With DFT-r2SCAN, we obtain for a sheet of Ni$_5$SiSe$_2$ (space group I4/mmm) (layer count 3) an average DOS within approximately ±0.2 eV of the Fermi level of 0.542 states/eV per atom. Calculations on GeCr$_2$VSeS$_5$ (space group P1) with MACE-MPA-0 (machine-learned potential) yield an atomic volume of 18 Å³/atom. With CHGNet 0.3.0 (machine-learned potential), we obtain for a (10-10)-oriented surface of NaTl$_2$CrCl$_6$ (space group P-3m1) (6.0 Å thin film) a surface energy γ of 0.0 J/m2. Calculations on a neutral Tl vacancy (site 2 of 2) in ScTl2InBr6 (space group R3) (30-atom cell, from the pure elements) with DFT-HSE06 (remark: doubtful: it includes the strain energy of another functional's geometry) yield a formation energy of 1.9 eV.